With r2SCAN, we obtain for ordered ZrTe0.25Se0.75 in No. 25 a density of states within about 0.4 eV of the Fermi energy of 0.425 states/eV per atom and a Γ-point frequency of the computational cell's topmost phonon branch of 233.6 cm^-1.
Calculations on the (001) surface plane of GaZnAg3Mg in No. 11 (8.9 Å thick) with HISS (remark: doubtful) yield an E_vac − E_F of 4.0 eV.
With r2SCAN, we obtain for the (010) surface plane of BiAuCaSe3 in No. 11 (4.0 Å thick) (remark: doubtful: it includes the strain energy of another functional's geometry) a surface energy σ of 0.3 J m⁻².
Calculations on the (110) surface plane of AgY2Se in No. 63 (11.7 Å thick) with PBEsol yield a calculated band gap E_g of 0.0 eV.
Calculations on ordered Sr2GaSi0.5Ge0.5N in No. 6 with SOGGA11 yield an average volume per atom of 25 Å^3/atom.
Calculations on the (010) surface plane of Sn6SSe5 in No. 12 (18.9 Å thick) with HSE06 yield an E_vac − E_F of 4.2 eV.
With r2SCAN, we obtain for a neutral Cr-on-Ta antisite (site 1 of 2) in Ti2CrTa3C6 in C2/m (24-atom cell) a density of states within about 0.4 eV of the Fermi energy of 0.250 states/eV per atom, a spin polarisation near the Fermi level of 7.12 %, a net magnetic moment of the simulation cell (spin only) of 6.829 Bohr magnetons and a highest spin magnetic moment among all atomic sites of 2.414 Bohr magnetons.
Calculations on Ni5Ta in No. 10 with EAM (force field) yield a Hill shear modulus of 89.14 GPa, a polycrystalline Young's modulus (Hill) of 233.4 GPa, a VRH Poisson's ratio of 0.309, a longitudinal wave velocity of the polycrystalline aggregate of 5.330 km/s, a polycrystalline shear wave velocity of 2.802 km/s and a Debye temperature Θ_D from the average sound velocity of 412.5 K.